Computed values

- Hf3TaC4 (R-3m), (0001) surface, ending in half a plane of Ta over C: r²SCAN work function 3.6 eV
- ScTi9N9 (P-1), (010) surface, ending in half a plane of Ti over TiN: r²SCAN work function 3.7 eV